First-principles data

Q: What does r2SCAN+rVV10 give for a free-standing (112) slab of tetragonal (P42/nmc) ZrO2 with 12 cation layers (bare slab, Miller indices for a 3.6 × 3.6 × 5.2 Å cell) (remark: not checked against measurements)?
A: The effective coordination number (ECN) in cation layer 1 from the surface, top and bottom averaged is 5.2, the effective coordination number (ECN) in cation layer 2 from the surface, top and bottom averaged is 6.0, the effective coordination number (ECN) in cation layer 3 from the surface, top and bottom averaged is 6.8, the effective coordination number (ECN) in cation layer 4 from the surface, top and bottom averaged is 6.4, the effective coordination number (ECN) in cation layer 5 from the surface, top and bottom averaged is 6.8 and the effective coordination number (ECN) in cation layer 6 from the surface, top and bottom averaged is 6.65.

Q: What does r2SCAN+rVV10 give for a free-standing (101) film of 8 cation layers cut from polar orthorhombic (Pca21) HfO2 (polar axis c, with 2 × (F⁻ added on the positive face and O replaced by F on the negative face) per 36 Å² cell) (remark: not checked against measurements; it may have no barrier to the lower form; only metastable)?
A: The effective CN in cation plane 1, counted from the surface toward which the polarization points is 5.3, the effective CN in cation plane 2, counted from the surface toward which the polarization points is 6.9, the effective CN in cation plane 3, counted from the surface toward which the polarization points is 6.7, the effective CN in cation plane 4, counted from the surface toward which the polarization points is 6.9, the effective CN in cation plane 5, counted from the surface toward which the polarization points is 6.5 and the effective CN in cation plane 6, counted from the surface toward which the polarization points is 6.4.

Task: estimate the r2SCAN+rVV10 result for a free-standing (010) film of 8 cation layers cut from monoclinic (P21/c) Hf0.5Zr0.5O2 (Hf and Zr in alternate planes, bare) (remark: not checked against measurements).
Answer: cation layer 1 effective coordination number (layers numbered from the higher-vacuum-level side) 5.2, cation layer 2 effective coordination number (layers numbered from the higher-vacuum-level side) 6.5, cation layer 3 effective coordination number (layers numbered from the higher-vacuum-level side) 6.6, cation layer 4 effective coordination number (layers numbered from the higher-vacuum-level side) 6.7, cation layer 5 effective coordination number (layers numbered from the higher-vacuum-level side) 6.7 and cation layer 6 effective coordination number (layers numbered from the higher-vacuum-level side) 6.6